| Crystal | Case | Theory | Remark | Average first-shell distance around zinc [Å] | Magnitude of the Zn off-centring from the lattice site [Å] | Magnetic moment per dopant atom [μ_B] | Average nearest-neighbor distance of the replaced atom in the undoped crystal [Å] |
|---|---|---|---|---|---|---|---|
| cubic BN (F-43m) with Zn at 3.12% of the B positions and a dopant density of 2.7 × 10²¹ /cm³ | ordered neutral dopants, r2SCAN lattice parameters of the pristine host, site symmetry -43m | DFT (r2SCAN) | not checked against measurements | 1.808 | 0.00 | 0.88 | 1.563 |